a mean-field microkinetic model on rev-vdW-DF2 (worse than guessing on published processes) predicts that thermal Ru ALD on Ru(0001) using CpRu(CO)2Me and N$_{2}$O (doses: 10 Pa for 2 s then 100 Pa for 10 s, with 5 s purges) (remark: this model missed its lab check; the model has no sink for the precursor's carbon, so any that stays limits growth; self-limited growth) has a net Ru growth per cycle (400 °C) of 3.3 atoms/nm².